Computed values

Q: What does SCAN give for HfTa2Si6 (C222) (biaxially strained by +2.4% in the (010) plane, cell otherwise fixed)?
A: The calculated bandgap is 0.0 eV.

Task: estimate the AM05 result for L12 Ni3Ge (at 8 GPa).
Answer: average electron speed at the Fermi level 1.653 10⁵ m/s